1. β-Si$_{3}$N$_{4}$(0001) with 6.0 × 10¹⁴ NH$_{2}$/cm² and 6.0 × 10¹⁴ NH/cm², etch step (*N)2Si(OH)2 + H2O(g) + H2O(g) → (*N)Si(OH)3 + *NH + H2O(g) (H2O breaking the Si-N back bond, with a second H2O as the proton's relay; once the site has reacted with 1 H2O; the site also has a dative bond to *NH2), 1.50 nm² cell: r2SCAN+rVV10 (remark: not checked against measurements; a better way to the gas may need less; includes the relief of any strain from the step before; other bonds change too) desorption energy of the gas-phase product 0.79 eV
2. α-cristobalite SiO$_{2}$(101) surface with 4.9 NH$_{2}$ groups per nm², etch step (*O)3Si(NH2) + HF(g) + HF(g) → (*O)2SiF(NH2) + *OH + HF(g) (HF breaking the Si-O back bond, with a second HF as the proton's relay), 1.63 nm² cell: HSE06-D3(BJ)//r2SCAN+rVV10 (remark: not checked against measurements; a better way to the gas may need less; the surface is metastable, as it has a lower form) desorption energy of the gas-phase product 0.59 eV
3. bare monoclinic ZrO2(001), etch step *OH + *OH → *O + H2O(g) (H2O forming from OH and a neighbouring OH; once the site has reacted with 2 HBr), 1.07 nm² cell: HSE06-D3(BJ)//r2SCAN+rVV10 (remark: not checked against measurements; the product is barely a minimum; the surface is metastable, as it has a lower form) product desorption energy 1.20 eV
4. slab of Ge(110) whose top-layer atoms are each capped with one H, etch step (*Ge)(*GeH)2Ge• + Cl2(g) → (*Ge)(*GeH)2GeCl + Cl(g) (the dangling bond taking Cl from Cl2), 1.36 nm² cell: HSE06-D3(BJ)//r2SCAN+rVV10 with a ωB97M-V cluster correction (remark: not checked against measurements; other bonds change too) desorption energy of the gas-phase product 1.47 eV